DFT results

Crystal	Space group	Method	Remark	E_form [eV atom⁻¹]
Al2InB3Sb5As	P1	WC	doubtful: it includes the strain energy of another functional's geometry	0.26